| compound | symmetry | theory | remark | E_mix (ref. Cu2ZnGeS4 and Au2ZnGeS4, both I-4) [meV per atom] |
|---|---|---|---|---|
| AuCuGeS4Zn | #82 | r2SCAN meta-GGA | doubtful: the cell and its end members may not have kept one structure | 12.87 |